Computed values

fourfold vacancy in ZrO2 at Δμ(O) = −1 eV
functional: VASP (PBEsol, Makov-Payne)
E_rel (first electron): 0.976 eV
U (correlation energy): 0.334 eV
binding energy: 0.000 eV

vacancy on a four-coordinated site in the polar phase of HfO2 for Δμ(O) = −4.13 eV
functional: DFT-HSE06
E_rel (first electron): 1.36 eV
binding energy: 0.000 eV